{"formula": "PdNiGe2", "sg": "Pmc21", "xc": "r2SCAN meta-GGA", "density of states within about 0.2 eV of the Fermi energy [states/eV per atom]": 0.240}
{"formula": "CoNiSi2", "sg": "#4", "case": "(100) face, 4.4 Å thick film", "xc": "DFT (PBE)", "density of states within about 0.2 eV of the Fermi energy [states/eV per atom]": 0.578}
{"formula": "MoSiC2", "sg": "#186", "case": "(11-20) face, 7.7 Å thick film", "xc": "DFT (PBEsol)", "density of states within about 0.2 eV of the Fermi energy [states/eV per atom]": 0.514}
{"formula": "corundum-type Ti2O3", "xc": "PBE+U", "remark": "doubtful", "density of states within about 0.2 eV of the Fermi energy [states/eV per atom]": 0.257}
{"formula": "pyrite-type PdAs2", "case": "(001) face, 12.0 Å thick film", "xc": "DFT (PBEsol)", "density of states within about 0.2 eV of the Fermi energy [states/eV per atom]": 0.267}
{"formula": "MoGe", "sg": "#191", "xc": "r2SCAN meta-GGA", "density of states within about 0.2 eV of the Fermi energy [states/eV per atom]": 0.569}
{"formula": "rocksalt LuSe", "case": "(110) face, 11.9 Å thick film", "xc": "PBE+D4", "density of states within about 0.2 eV of the Fermi energy [states/eV per atom]": 0.540}
{"formula": "PtAgCuZn", "sg": "#25", "case": "(110) face, 4.5 Å thick film", "xc": "DFT (PBEsol)", "density of states within about 0.2 eV of the Fermi energy [states/eV per atom]": 0.387}
{"formula": "CaFe2P2", "case": "(101) film, thickness ≈ 7 Å", "xc": "DFT-LDA", "remark": "doubtful", "density of states within about 0.2 eV of the Fermi energy [states/eV per atom]": 1.103}
{"formula": "Mo3CrN4", "sg": "#187", "case": "(11-20) face, 7.0 Å thick film", "xc": "r2SCAN meta-GGA", "remark": "doubtful", "density of states within about 0.2 eV of the Fermi energy [states/eV per atom]": 0.546}
{"formula": "NbWMo2S8", "sg": "#6", "case": "sheet, 2-layer-thick film", "xc": "RPBE", "density of states within about 0.2 eV of the Fermi energy [states/eV per atom]": 0.308}
{"formula": "AgIn", "sg": "#156", "case": "(11-20) face, 6.2 Å thick film", "xc": "DFT-LDA", "remark": "doubtful", "density of states within about 0.2 eV of the Fermi energy [states/eV per atom]": 0.291}